DFT results

crystal	case	method	remark	average distance between the defect Li atom and 3 neighboring O atoms [Å]
monoclinic Ga2O3	Li atom occupying a Ga lattice site, q = +1, 4-coordinate Ga site, point group Cs	PBEsol at r2SCAN's lattice	the ground state's spin is unsure	1.893